Calculations on the (100) surface of baddeleyite-type NbON [P21/c] with r2SCAN+rVV10 yield an E_surf of 1.59 J/m².
Calculations on the (112) surface of Cu2ZnGeTeS3 [P1] with r2SCAN meta-GGA (remark: may be polar) yield an E_surf of 0.47 J/m².
Calculations on the orthorhombic TaNbW2S8(010) surface [Pmm2, #25] with r2SCAN meta-GGA yield an E_surf of 0.05 J/m².
Calculations on the monoclinic Nb10C7(10-1) surface [C2/m, #12] with r2SCAN meta-GGA yield an E_surf of 2.20 J/m².
Calculations on the tetragonal Ta2B(001) surface [I4/mcm, #140] with r2SCAN meta-GGA yield an E_surf of 3.02 J/m².
Calculations on the rhombohedral NaInSe2(10-11) surface [R-3m, #166] with r2SCAN+rVV10 yield an E_surf of 0.53 J/m².
With r2SCAN meta-GGA, we obtain for the rhombohedral GdY2Ni9(0001) surface [R-3m, #166] an E_surf of 1.66 J/m².
With r2SCAN meta-GGA, we obtain for the (102) surface of DyHg6 [P4/mmm] an E_surf of 0.55 J/m².
Calculations on the rhombohedral SnP2S6(0001) surface [R3, #146] with r2SCAN+rVV10 yield an E_surf of 0.13 J/m².
Calculations on the rhombohedral Li6Mg(41-50) surface [R-3, #148] with r2SCAN meta-GGA yield an E_surf of 0.58 J/m².
Calculations on the monoclinic AlMoO3(001) surface [P2_1/m, #11] with r2SCAN+U yield an E_surf of 0.59 J/m².
With r2SCAN+rVV10, we obtain for the orthorhombic AgZnGaTe3(010) surface [C222_1, #20] an E_surf of 0.50 J/m².